First-principles data

Calculations on a shorted capacitor of tetragonal (P4mm) BaTiO3 (001) between TiC(001) electrodes (17 cation planes thick, ending in BaO, rock-salt TiC strained to fit the film, abrupt single-domain model) with LDA on r2SCAN+rVV10 geometries (remark: the same calculation in HSE06 missed its lab check; the electrode is strained by up to 8.2%; carriers spilled into the film in r2SCAN+rVV10, so barriers and fields reflect a pinned band edge, not the interface) yield a Schottky barrier for electrons ΦBn (P away from the contact) of -0.21 eV, an EC − EF at the interface that the polarisation points towards of -0.01 eV, a φBp at the interface where P points from the electrode into the film of 1.99 eV and a depth of the valence-band maximum below the electrode Fermi level (P toward the interface) of 1.79 eV. With PBEsol with a finer k-mesh on r2SCAN+rVV10 geometries, we obtain for a short-circuited SrMoO3/PbTiO3/SrMoO3 (001) capacitor with a tetragonal P4mm film and MoO2-terminated electrodes (17 cation planes thick, ending in PbO, cubic perovskite SrMoO3 strained to fit the film, abrupt single-domain model) (remark: the same calculation in HSE06 missed its lab check; sensitive to the k-mesh; carriers spilled into the film in r2SCAN+rVV10, so barriers and fields reflect a pinned band edge, not the interface) a Schottky barrier for electrons ΦBn (P away from the contact) of 0.38 eV, an EC − EF at the interface that the polarisation points towards of -0.68 eV, a φBp at the interface where P points from the electrode into the film of 1.26 eV and a depth of the valence-band maximum below the electrode Fermi level (P toward the interface) of 2.33 eV. With TASK on r2SCAN+rVV10 geometries, we obtain for a T-phase (P4mm) PbTiO3 (001) layer between two grounded Pt (001) contacts (17 cation planes thick, ending in PbO, fcc Pt strained to fit the film, abrupt single-domain model, with Sr in place of all the outermost cations at its top interface, polarized away from the top interface) (remark: the same calculation in HSE06 missed its lab check) a Schottky barrier for electrons ΦBn (P away from the contact) of 1.95 eV, an EC − EF at the interface that the polarisation points towards of 1.06 eV, a φBp at the interface where P points from the electrode into the film of 0.58 eV and a depth of the valence-band maximum below the electrode Fermi level (P toward the interface) of 1.47 eV. Calculations on a short-circuited SrMoO3(001)/wurtzite AlN(0001)/SrMoO3(001) capacitor with MoO2-terminated electrodes (8 cation planes thick, cubic perovskite SrMoO3 strained to fit the film, single domain) with r2SCAN+rVV10 (remark: the same calculation in HSE06 missed its lab check; an electrode reconstructed; an interface reacted; sensitive to spin) yield a Schottky barrier for electrons ΦBn (P away from the contact) of 3.59 eV, an EC − EF at the interface that the polarisation points towards of 2.25 eV, a φBp at the interface where P points from the electrode into the film of 1.30 eV and a depth of the valence-band maximum below the electrode Fermi level (P toward the interface) of 2.64 eV. With PBEsol with a finer k-mesh on r2SCAN+rVV10 geometries, we obtain for wurtzite Al0.75Sc0.25N(0001) sandwiched between short-circuited Ti-terminated TiB2(0001) electrodes (8 cation planes thick, ordered alloy with zigzag chains of the rarer cation, AlB2-type TiB2 strained to fit the film, abrupt single-domain model) (remark: the same calculation in HSE06 missed its lab check; the electrode is strained by up to 6.8%) a Schottky barrier for electrons ΦBn (P away from the contact) of 1.00 eV, an EC − EF at the interface that the polarisation points towards of 1.37 eV, a φBp at the interface where P points from the electrode into the film of 2.65 eV and a depth of the valence-band maximum below the electrode Fermi level (P toward the interface) of 2.28 eV. Calculations on a shorted metal-ferroelectric-metal structure of Pca2_1 Hf0.5Zr0.5O2(001) with N-terminated NbN(111) as top and bottom electrodes (8 cation planes thick, ordered alloy, rock-salt NbN strained to fit the film, abrupt single-domain model, polarization counted from cubic fluorite) with RPBE on r2SCAN+rVV10 geometries (remark: the same calculation in HSE06 missed its lab check; an electrode reconstructed) yield a Schottky barrier for electrons ΦBn (P away from the contact) of 1.88 eV, an EC − EF at the interface that the polarisation points towards of 3.18 eV, a φBp at the interface where P points from the electrode into the film of 2.36 eV and a depth of the valence-band maximum below the electrode Fermi level (P toward the interface) of 1.06 eV. Calculations on (001)-oriented polar orthorhombic Hf0.5Zr0.5O2 (space group Pca2_1) between short-circuited (110)-oriented tungsten electrodes (8 cation planes thick, ordered alloy, at -2% biaxial strain, bcc W strained to fit the film, abrupt single-domain model, polarization counted from cubic fluorite) with RPBE on r2SCAN+rVV10 geometries (remark: the same calculation in HSE06 missed its lab check) yield a Schottky barrier for electrons ΦBn (P away from the contact) of 1.49 eV, an EC − EF at the interface that the polarisation points towards of 1.71 eV, a φBp at the interface where P points from the electrode into the film of 2.66 eV and a depth of the valence-band maximum below the electrode Fermi level (P toward the interface) of 2.45 eV. With LDA on r2SCAN+rVV10 geometries, we obtain for a short-circuited SrRuO3/PbTiO3/SrRuO3 (001) capacitor with a tetragonal P4mm film and RuO2-terminated electrodes (17 cation planes thick, ending in PbO, cubic perovskite SrRuO3 strained to fit the film, abrupt single-domain model) (remark: the same calculation in HSE06 missed its lab check; a band edge is near the Fermi level in r2SCAN+rVV10, so carriers may spill into the film) a Schottky barrier for electrons ΦBn (P away from the contact) of 0.99 eV, an EC − EF at the interface that the polarisation points towards of -0.17 eV, a φBp at the interface where P points from the electrode into the film of 0.60 eV and a depth of the valence-band maximum below the electrode Fermi level (P toward the interface) of 1.76 eV.